First-principles data

* tetragonal tantalum arsenide (TaAs) (I4₁md, tetragonal), niobium substitutional on tantalum, 1 out of 18: r2SCAN meta-GGA lattice constant a 3.438 Å, lattice constant c 11.76 Å, mean distance from the doped site to its 6 nearest neighbours 2.619 Å, change in volume per atom 0.083 %
* tetragonal Zn₃AgBa₂Sb₄ (P4̄m2, tetragonal), tin substitutional on antimony (site 1 of 3), doped with 12.5% tin: DFT (PBEsol) lattice constant a 4.939 Å, lattice constant c 10.49 Å, mean distance from the doped site to its 4 nearest neighbours 2.731 Å, change in volume per atom -0.146 %
* rhombohedral Ni₃Pt₂ (R3̄m, rhombohedral): DFT (PBEsol) lattice constant a 2.650 Å, lattice constant c 31.05 Å
* Fe5Sb4 (Imm2): r2SCAN meta-GGA lattice constant a 4.164 Å, lattice constant b 10.23 Å, lattice constant c 7.344 Å, density 8.134 g/cm³, mean distance to the nearest neighbour 2.566 Å, mean distance from Sb to its 7 nearest neighbours 2.719 Å
* SnW₂S₄Se₂, isolated sheet: r2SCAN meta-GGA lattice constant a 3.343 Å, lattice constant b 17.94 Å, mean distance to the nearest neighbour 2.465 Å, height between the outermost atoms 3.444 Å, mean distance from S to its 3 nearest neighbours 2.501 Å
* monoclinic CuLa₄O₇ (C2/m, monoclinic), hafnium substitutional on lanthanum (8-fold site), 1 out of 12: r2SCAN meta-GGA lattice constant a 13.00 Å, lattice constant b 4.084 Å, lattice constant c 9.302 Å, mean distance from the doped site to its 8 nearest neighbours 2.561 Å, change in volume per atom -0.438 %
* CdZnS2 (I-4m2), Se substituting for S (next to 2 Cd and 2 Zn), 1 in 16: HSE06 hybrid DFT lattice constant a 8.030 Å, lattice constant c 11.35 Å, mean distance from the doped site to its 4 nearest neighbours 2.535 Å, change in volume per atom 0.884 %
* monoclinic Zn₄Cd₂S₅Se (Pm, monoclinic), bismuth substitutional on cadmium (next to 4 S), 1 out of 4: r2SCAN meta-GGA lattice constant a 7.002 Å, lattice constant b 3.913 Å, lattice constant c 9.804 Å, mean distance from the doped site to its 4 nearest neighbours 2.777 Å, change in volume per atom 2.370 %